Crystal  Symmetry  System  Method  Remark  Result
chlorine-on-oxygen substitutional defect in amorphous indium-gallium-zinc oxide (In:Ga:Zn molar ratio of 1:1:2)  -  E_F at the CBM, chemical potentials referenced to ½Cl2 and ½O2  HSE06  a learned potential made the glass; not checked against measurements  formation energy spread (1σ) over sites at charge +1 0.49 eV
amorphous multicomponent oxide with In, Ga and Zn cations in a mole ratio of 2:1:2  -  Ga atom (bonded to 4 O; 3.86 Å from the defect) at interstitial H (charge -1; as a hydroxyl; nearest metals Ga at 2.3 Å, Zn at 2.4 Å, In at 2.9 Å, Zn at 3.1 Å and In at 3.3 Å)  r²SCAN  such values missed their lab check; a learned potential made the glass; the structure isn't a minimum in HSE06; metals trap two of the electrons, and in HSE06 such forms are almost never as stable as charge +1; includes a lasting rearrangement of the glass  gallium-71 quadrupolar coupling C_Q -21.2 MHz; asymmetry parameter η of the electric field gradient tensor 0.17
amorphous InGaZnO4 with 6.9 OH groups/nm²  -  C atom (in C6H14O2Ti; bonded to 3 H and C; one of 4 alike) of the adsorbed product of the step O-H* + O-Ti(OiPr)3* → (O)2Ti(OiPr)2* + iPrOH (earlier: Ti(OiPr)4 binds at O-H and loses OiPr as iPrOH), adsorption density 0.86 nm⁻²  PBEsol ΔSCF on r2SCAN+rVV10 geometries  its lab check passed, but had no case like this; one small patch, and a learned potential made the glass; the surface is metastable, as it has a lower form; the product may have lower forms  binding energy E_b of the carbon 1s level with respect to the vacuum level of the surface without adsorbates (calibrated to one measured line) 289.67 eV
AlN (aluminium nitride)  -  complex formed by substitutional Mg on the Al site and substitutional Mg on the Al site, lowest formation energy configuration for each q  DD-r2SCAN  not checked against measurements  lowest principal value of the force dipole tensor at defect charge q = 0 (positive when it dilates the crystal) 5.6 eV; intermediate eigenvalue of the elastic dipole tensor in charge state 0 (positive for lattice expansion) 19.7 eV; largest principal value of the elastic dipole tensor in charge state 0 (positive for lattice expansion) 20.4 eV
thermal ALD of TiSi2 on Si-terminated C54-TiSi2(111) from TiBr4, then SiH2Cl2  -  doses: 10 Pa for 2 s then 100 Pa for 10 s, with 5 s purges  a mean-field microkinetic model on optB88-vdW//rev-vdW-DF2 (worse than guessing on published processes)  this model missed its lab check; some by-products' volatility is assumed; saturation is unsure, as dense layers rebuild the surface; no growth of TiSi2; that may be false, as this functional puts deposition too far uphill  net Ti atom uptake per ALD cycle at 300 °C 0.00 atoms/nm²
amorphous multicomponent oxide with In, Ga and Zn cations in a mole ratio of 2:3:1  -  O atom (bonded to 2 Ga at 1.84 to 1.87 Å), pristine, quenched model 5  r²SCAN  such values missed their lab check; a learned potential made the glass  ¹⁷O quadrupolar coupling constant C_Q 5.30 MHz; asymmetry parameter η of the electric field gradient tensor 0.69
NbC (columbium carbide)  Fm-3m, no. 225  Au diffusion via vacancies, C-site substitutional–vacancy pair, vacancy also on the C site  optB86b-vdW on r2SCAN geometries  not checked against measurements  vacancy–solute binding energy, positive for attraction 0.01 eV
NH2/NH-terminated β-Si3N4(0001) (6.0 NH2 nm⁻², 6.0 NH nm⁻²)  -  band of the Si-N stretch of NH2 bonded to Si (mixed with the motion of the slab's own bonds; 4 modes per cell) at the reacting site before the step N-H* + SiMe3(NMe2) → N-SiMe2(NMe2)* + CH4, lateral cell size 1.5 nm²  r2SCAN+rVV10  such values missed their lab check in r2SCAN+rVV10  harmonic vibrational frequency of the band's lowest mode 833 1/cm; harmonic wave number of the uppermost mode in the band 844 1/cm; harmonic wavenumber for polarization perpendicular to the surface 844 1/cm; infrared absorption wavenumber (harmonic approx., in-plane field) 835 1/cm